Simulation summary

formula  space group  method  remark  energy relative to the P-62m structure [meV/atom]
NaO  Pm-3m  MACE-MPA-0 (machine-learned potential)  -  371.7
delta-TaN  -  rSCAN  doubtful: it includes the strain energy of another functional's geometry  386.1